First-principles data

Task: estimate the HSE result for C20H26CuN4O8 [P-1].
Answer: maximum magnitude of the atomic-sphere moment μ(Cu) 0.71 μB

Q: What does HSE give for Th9PaO20 [P-1]?
A: The maximum magnitude of the atomic-sphere moment μ(Pa) is 0.80 μB.